When tetragonal MoV2(110) [#139] (t_film = 6.4 Å) is calculated with r2SCAN+SOC, the E_surf is 2.81 J/m².

We ran r2SCAN+rVV10 on the (100) surface of Pt2GeSi [Pmma] (4.9 Å film) (remark: doubtful: the k-mesh, or the interpolation on it, may be too coarse) and found that its vacuum work function is 5.02 eV.

We ran vdW-DF3-opt1 on Au_Ag in orthorhombic Cu2AgPS4 [#31] (on 1 of 4 sublattice sites) (remark: doubtful: it includes the strain energy of another functional's geometry) and found that its ΔE_sub is 0.58 eV.

We ran GGA-PBEsol on Pb substituting for Bi (site 2 of 3) in Sc3Bi2Se [C2/m] (1 in 12) and found that its ΔE_sub is 0.54 eV.